First-principles data

Calculations on RbTl4Np3O12 (Im-3m) with r2SCAN yield a net spin moment of 0.0 μB per atom.
Calculations on Sc4RuRh (P4/mmm, no. 123) with r2SCAN yield an EFG tensor eigenvalue Vzz for Ru of 6.77 ×10²¹ V/m², a Ru quadrupolar asymmetry parameter ηQ of 0.00, an absolute value of the nuclear quadrupole coupling constant of ruthenium of 75.3 MHz, a highest nuclear quadrupole resonance frequency of ruthenium of 22.6 MHz, an EFG tensor eigenvalue Vzz for Rh of 1.54 ×10²¹ V/m² and a Rh quadrupolar asymmetry parameter ηQ of 0.00.
Calculations on Cs2NpPu2S6 (C2/m, no. 12) with r²SCAN+rVV10 yield a mass per unit volume of 5.56 g/cc.
Calculations on La7Rh4Ir (Cm, no. 8) with r2SCAN yield a nearest-neighbour bond length d(La–Rh) of 2.86 angstrom and a nearest-neighbour bond length d(La–Ir) of 2.87 angstrom.
With r²SCAN+rVV10, we obtain for C20H20I3N4O2Re (P-1, no. 2) an energy above hull (E_hull) of 229 meV/atom, a cohesive energy of the solid of 4.88 eV per atom, a mass per unit volume of 2.43 g/cc and a DFT+SOC formation energy of -0.117 eV per atom.
Calculations on Sc2RuAu (Fm-3m, no. 225) with r2SCAN yield a plasma energy of 5.86 eV, a root mean square (RMS) electron velocity on the Fermi surface of 6.61 ×10⁵ m/s and a ρ0 × λ of 9.81 ×10⁻¹⁶ Ω m².
Calculations on Ni5Rh4Cu (C2/m, no. 12) with r2SCAN yield a bulk resistivity times mean free path along the axis where the product is largest of 10.5 ×10⁻¹⁶ Ω m² and a spin polarisation of the current of 39 %.
Calculations on Tl2UTe2O8 (P-1) with r2SCAN yield a hole effective mass at 4° from [1−1−1] of 2.4 mₑ, a hole effective mass at 14° from [01−1] of 2.7 mₑ and a hole eff. mass (22° from bc-plane normal) of 8.8 mₑ.
With r2SCAN, we obtain for Sr3Ag8 (Immm, no. 71) an unscreened Drude plasma energy of 4.55 eV, a minimum unscreened plasma energy over polarizations of 3.81 eV, a lowest volume plasmon energy Ep of 3.98 eV, a width of the transparency window above the plasmon of 0.00 eV, a Q_LSP (−ε′/ε″) at 633 nm of 1.1 and a fraction of incident sunlight absorbed by an opaque specimen of 30 %.
Calculations on Zr2TiAuN (P4/mmm) with r2SCAN yield an unscreened Drude plasma energy of 3.00 eV, a minimum unscreened plasma energy over polarizations of 2.84 eV, a lowest volume plasmon energy Ep of 13.59 eV, a fraction of incident sunlight absorbed by an opaque specimen of 47 %, a visible light transmittance of a 10 nm film of 24 % and a bandwidth of hyperbolic dispersion of 0.00 eV.
Calculations on SrCu4In2 (I4/mcm, no. 140) with r2SCAN yield a plasma energy of 4.44 eV, a root mean square (RMS) electron velocity on the Fermi surface of 5.62 ×10⁵ m/s, a ρ0 × λ of 15.0 ×10⁻¹⁶ Ω m², a smallest intraband plasma frequency of 4.20 eV, a maximum Drude plasma frequency of 4.88 eV and a resistivity–mean free path product along the best axis of 11.6 ×10⁻¹⁶ Ω m².
Calculations on CaAcRhZn (Amm2, no. 38) with r2SCAN yield a ΔHf of -0.5 eV per atom.